Nb1 O4 Ti1 (space group #166) by GGA-PBEsol => magnetic moment per atom 0.2 μB per atom
Fe2NF (space group P-4m2), at 5 GPa by DFT-LDA => magnetic moment per atom 0.7 μB per atom
LiLa2FeO6 (space group R-3), -1.2% biaxial strain in the (0001) plane by r2SCAN meta-GGA => magnetic moment per atom 0.3 μB per atom
Cu1 Nb1 Ni1 O4 (space group #91) by r2SCAN meta-GGA => magnetic moment per atom 0.3 μB per atom
NiPS3 (space group C2/m), +2.25% shear strain between [100] and [010] by DFT-LDA => magnetic moment per atom 0.0 μB per atom
Bi1 Co1 Sb1 (space group #14) by GGA-PBE => magnetic moment per atom 0.0 μB per atom
half-Heusler PdMnSb (space group #216) by WC => magnetic moment per atom 1.4 μB per atom [measured: saturation moment per atom 1.32 μB (C1b)]
Bi1 Cr9 Ga2 (space group #47) by GGA-PBE => magnetic moment per atom 0.0 μB per atom